First-principles data

A (110) slab of tetragonal Fe₂GeSi (P4/mmm) (7.9 Å slab) was studied in HSE06, where its average DOS within approximately ±0.2 eV of the Fermi level equals 0.309 states/eV per atom.

A (100) slab of tetragonal Y₃PSb₂ (I4/mmm) (6.3 Å slab) was studied in LDA, where its average DOS within approximately ±0.2 eV of the Fermi level equals 0.534 states/eV per atom.

Within r2SCAN, the (100) surface of RhCo5Ni2 (Pmmn) (10.1 Å film) is found to have an average DOS within approximately ±0.2 eV of the Fermi level of 0.757 states/eV per atom, a spin polarization near the Fermi level of -66.53 % and a maximum local spin moment of 2.009 Bohr magnetons.

Within LDA, MnP-type NiGe is found to have an average DOS within approximately ±0.2 eV of the Fermi level of 0.296 states/eV per atom.

Within HSE12s, tetragonal MoW₂Ge₃Si₃ (I4mm) is found to have an average DOS within approximately ±0.2 eV of the Fermi level of 0.064 states/eV per atom.

Within optB88-vdW, a (110) slab of tetragonal InZnHfSc (P4mm) (4.5 Å slab) is found to have an average DOS within approximately ±0.2 eV of the Fermi level of 1.516 states/eV per atom.

Within LDA, a (010) slab of orthorhombic AlCo₂Zr₂ (Immm) (13.0 Å slab) is found to have an average DOS within approximately ±0.2 eV of the Fermi level of 0.870 states/eV per atom.

Within PBEsol, a (110) slab of tetragonal AgCoY₂ (P4/mmm) (7.1 Å slab) (remark: doubtful) is found to have an average DOS within approximately ±0.2 eV of the Fermi level of 0.839 states/eV per atom.

Within MS-PBEl, a (100) slab of orthorhombic IrFe₃ (Pmmn) (8.0 Å slab) is found to have an average DOS within approximately ±0.2 eV of the Fermi level of 1.250 states/eV per atom, a spin polarization near the Fermi level of -5.48 % and a maximum local spin moment of 2.610 Bohr magnetons.

Within rVV10, NiNb2S4Se2 (C2/m) is found to have an average DOS within approximately ±0.2 eV of the Fermi level of 0.206 states/eV per atom, a Hill-averaged shear modulus GH of 21.37 GPa, a Hill-averaged Young's modulus of 55.07 GPa and a VRH Poisson's ratio of 0.289.

Within PBEsol, orthorhombic CoCrB (Fmmm) is found to have an average DOS within approximately ±0.2 eV of the Fermi level of 0.861 states/eV per atom, a spin polarization near the Fermi level of -3.36 % and a maximum local spin moment of 0.707 Bohr magnetons.

A (010) slab of orthorhombic NbTi₅ (Amm2) (8.2 Å slab) was studied in PBEsol, where its average DOS within approximately ±0.2 eV of the Fermi level equals 1.625 states/eV per atom.

Within HSE06, a (112̄0) slab of rhombohedral SnPd₄Sc₂Mg (R3̄m) (11.4 Å slab) is found to have an average DOS within approximately ±0.2 eV of the Fermi level of 0.363 states/eV per atom.

Within LDA, the (001) surface of V6Mo2Mn (C2/m) (12.6 Å film) is found to have an average DOS within approximately ±0.2 eV of the Fermi level of 1.079 states/eV per atom.

Within r2SCAN, a (112̄0) slab of hexagonal PtSrAs (P6̄m2) (6.4 Å slab) is found to have an average DOS within approximately ±0.2 eV of the Fermi level of 0.867 states/eV per atom.

Within LDA, monoclinic Sc₄STe₅ (C2/m) is found to have an average DOS within approximately ±0.2 eV of the Fermi level of 0.239 states/eV per atom.

A (010) slab of orthorhombic TiNi (Pnma) (4.1 Å slab) was studied in PBEsol, where its average DOS within approximately ±0.2 eV of the Fermi level equals 1.104 states/eV per atom.

The (11-20) surface of Hf2NiCu3Al2 (P3m1) (10.4 Å film) was studied in PBEsol, where its average DOS within approximately ±0.2 eV of the Fermi level equals 0.591 states/eV per atom.

A (0001) slab of rhombohedral Co₃Nb (R3̄m) (20.5 Å slab) was studied in r2SCAN, where its average DOS within approximately ±0.2 eV of the Fermi level equals 0.511 states/eV per atom, its spin polarization near the Fermi level equals -61.31 % and its maximum local spin moment equals 1.459 Bohr magnetons.

Within r²SCAN+rVV10, a (100) slab of monoclinic Al₅Ni₄Ru (C2/m) (5.9 Å slab) is found to have an average DOS within approximately ±0.2 eV of the Fermi level of 0.435 states/eV per atom.

Within HSE06, a (112̄0) slab of trigonal Al₄CuAg (P3m1) (7.1 Å slab) (remark: doubtful) is found to have an average DOS within approximately ±0.2 eV of the Fermi level of 0.283 states/eV per atom.

A (10-10) film of Ba5Ca (about 13 Å thick ({11-20} on the underlying hexagonal axes), with La for the outermost Ba) was studied in PBEsol, where its average DOS within approximately ±0.2 eV of the Fermi level equals 1.922 states/eV per atom.

Within vdW-DF3-opt2, Sc4PtCu2Ga (R-3m) is found to have an average DOS within approximately ±0.2 eV of the Fermi level of 0.756 states/eV per atom.

Within LDA, a (110) slab of cubic CrMo (Pm3̄m) (12.7 Å slab) is found to have an average DOS within approximately ±0.2 eV of the Fermi level of 0.904 states/eV per atom.

Within r2SCAN, the (100) surface of Fe2PdNi2 (P4/mbm) (10.1 Å film) is found to have an average DOS within approximately ±0.2 eV of the Fermi level of 0.655 states/eV per atom, a spin polarization near the Fermi level of -59.93 % and a maximum local spin moment of 3.207 Bohr magnetons.

Within SOGGA, a (112̄0) slab of hexagonal AlInSc₄ (P6̄m2) (9.8 Å slab) is found to have an average DOS within approximately ±0.2 eV of the Fermi level of 1.286 states/eV per atom.

Within PBEsol, a (112̄0) slab of trigonal Sn₂InTe₃ (P3̄m1) (6.6 Å slab) (remark: doubtful) is found to have an average DOS within approximately ±0.2 eV of the Fermi level of 0.328 states/eV per atom.

A (110) slab of tetragonal Ga₂MoTi₃ (P4/mmm) (9.0 Å slab) was studied in r²SCAN+SOC, where its average DOS within approximately ±0.2 eV of the Fermi level equals 0.893 states/eV per atom.

Within HSE12s, a (112̄0) slab of rhombohedral NiCoMo₂Si₂ (R3m) (5.8 Å slab) is found to have an average DOS within approximately ±0.2 eV of the Fermi level of 0.444 states/eV per atom.

A (001) slab of cubic Ga₂Ti₃N (P4₁32) (6.8 Å slab) was studied in PBEsol, where its average DOS within approximately ±0.2 eV of the Fermi level equals 0.746 states/eV per atom.

Within HSE06, ZrSi2-type HfGe₂ is found to have an average DOS within approximately ±0.2 eV of the Fermi level of 0.254 states/eV per atom.

Within SCAN+rVV10, a (112̄0) slab of hexagonal HfBe₂ (P6/mmm) (3.8 Å slab) is found to have an average DOS within approximately ±0.2 eV of the Fermi level of 1.066 states/eV per atom.